[WO3(C6H5O)(OH)]2- in aqueous media, trigonal bipyramidal, singlet, ligand bound by 1 phenolic O; ligand, in any protonation state: phenolate | B3LYP-D4/C-PCM with 12 explicit outer waters | mean bond length from W to the ligand's phenolic O: 2.154 Å | mean bond length from W to oxo: 1.785 Å | mean bond length from W to hydroxide: 1.976 Å | number of hydrogen bonds donated to the outer waters: 0.00 | number of hydrogen bonds accepted from the outer waters: 7